Calculated properties

V4N3 (space group I4/mmm, No. 139); DFT-r2SCAN; volume per atom: 9.4 A^3/atom